With PBEsol ΔSCF on r2SCAN+rVV10 geometries, we obtain for a surface Ru atom (bonded to H, 6 Al and 4 Ru; 0.1 Å above the adsorbate-free surface's top heavy atom) beside reacted MeSH (split into CH3S (on Ru) and H (on Ru)) on bare RuAl(110) (coverage 1.00 per nm²) (remark: its lab check passed, but had no case like this; other products may be lower) a ruthenium 3d5/2 core-electron binding energy shift (ΔCEBE) from the same level in the substrate of -0.06 eV.